First-principles data

HSE06 hybrid DFT run on wurtzite GaN (P63mc), Mn on Ga's site next to P on N's site, charge +1, spin 3/2, about Cs symmetry, nucleus: Ga with 4 N at 1.92 to 1.99 Å, 2.92 Å from the atom with the most spin finished: ⁶⁹Ga nuclear quadrupole coupling eQV_zz/h = 18.2 MHz, η_EFG = 0.50, net spin within the atom's Voronoi cell = 0.004 electrons, PAW-sphere s spin population of the atom = 0.003 electrons, l = 1 component of the spin population in the atom's PAW sphere = 0.003 electrons
PBEsol on HSE06 geometries run on beta-Ga2O3 (C2/m), defect pair of a Be-on-Ga substitution and Li at an interstitial site, charge +1, spin 1/2, on the Ga site with 4 O at a mean 1.84 Å, about Cs symmetry, nucleus: Ga with 6 O at 1.91 to 2.08 Å, 2.08 Å from the atom with the most spin, mean of 2 alike finished: ⁶⁹Ga nuclear quadrupole coupling eQV_zz/h = -10.6 MHz, net spin within the atom's Voronoi cell = -0.004 electrons